Computed values

DFT-PBEsol run on V-Zn-Ga compound VZnGa2, (100) slab, thickness ≈ 9 Å finished: density of states N(E) averaged over approximately EF ± 0.2 eV = 0.737 states/eV per atom, spin polarization P close to the Fermi level = -2.15 %, largest on-site spin moment = 1.599 Bohr magnetons
hybrid DFT (HSE06) run on La-Au-Zn-Al compound LaAu2ZnAl2 [P-3m1], (11-20) surface, 4.4 Å thick layer finished: density of states N(E) averaged over approximately EF ± 0.2 eV = 0.616 states/eV per atom
r2SCAN+rVV10 run on Ti-V-Mn compound TiV6Mn2 [C2/m] finished: density of states N(E) averaged over approximately EF ± 0.2 eV = 0.942 states/eV per atom
DFT-PBEsol run on nickel boride NiB [Pnma], (010) surface, 8.9 Å thick layer finished: density of states N(E) averaged over approximately EF ± 0.2 eV = 0.373 states/eV per atom
BEEF-vdW run on Ti-Pd-Zn compound TiPd2Zn3 [P4mm], (110) surface, 9.0 Å thick layer (remark: doubtful) finished: density of states N(E) averaged over approximately EF ± 0.2 eV = 0.603 states/eV per atom
DFT (r2SCAN) run on GeNi4Si3 (010) [Pmn21], 10.4 Å thick layer (remark: doubtful) finished: density of states N(E) averaged over approximately EF ± 0.2 eV = 0.354 states/eV per atom
DFT-PBEsol run on Ni-In-Al compound Ni3InAl2, (110) slab, ~8 Å thick, indexed on the ordered crystal's axes, outermost Al replaced by Ga finished: density of states N(E) averaged over approximately EF ± 0.2 eV = 0.525 states/eV per atom
hybrid DFT (HSE06) run on PtNi4CuAl4 [Amm2], (010) surface, 5.7 Å film finished: density of states N(E) averaged over approximately EF ± 0.2 eV = 0.423 states/eV per atom
SOGGA run on zirconium niobium aluminum carbide ZrNbAlC [P-6m2], (11-20) surface, 4.8 Å thick layer finished: density of states N(E) averaged over approximately EF ± 0.2 eV = 0.630 states/eV per atom
vdW-DF3-opt2 run on lanthanum scandium bismuth antimonide La2Sc2BiSb [I4mm], (100) surface, 4.5 Å thick layer finished: density of states N(E) averaged over approximately EF ± 0.2 eV = 2.089 states/eV per atom
MS0 run on Hf-Ti-Cu compound HfTiCu [P4/nmm], (110) surface, 10.8 Å thick layer finished: density of states N(E) averaged over approximately EF ± 0.2 eV = 1.009 states/eV per atom
r2SCAN+SOC run on hafnium palladium antimonide HfPdSb [Pnma], (010) surface, 10.9 Å thick layer finished: density of states N(E) averaged over approximately EF ± 0.2 eV = 0.526 states/eV per atom
WC run on HfSe2SnTe2 (100) [C2/m], 18.6 Å thick layer finished: density of states N(E) averaged over approximately EF ± 0.2 eV = 0.408 states/eV per atom
DFT (r2SCAN) run on Mg-Zn-Ga compound Mg5ZnGa4 [P4/mmm], (110) surface, 7.0 Å thick layer (remark: doubtful) finished: density of states N(E) averaged over approximately EF ± 0.2 eV = 0.349 states/eV per atom
optB88-vdW run on Pt-Ag compound Pt2Ag3 [R-3m], (10-11) surface, 9.6 Å thick layer finished: density of states N(E) averaged over approximately EF ± 0.2 eV = 0.516 states/eV per atom
BLYP run on lanthanum iron carbide La3FeC3 [Cmcm], (110) surface, 13.4 Å thick layer finished: density of states N(E) averaged over approximately EF ± 0.2 eV = 0.622 states/eV per atom, spin polarization P close to the Fermi level = -7.65 %, largest on-site spin moment = 0.804 Bohr magnetons